Calculated properties

According to PBEsol, Ge4SnSiN8 [I-4] (remark: doubtful) has a hole mass (harmonic mean over directions) of 1.443 m_e.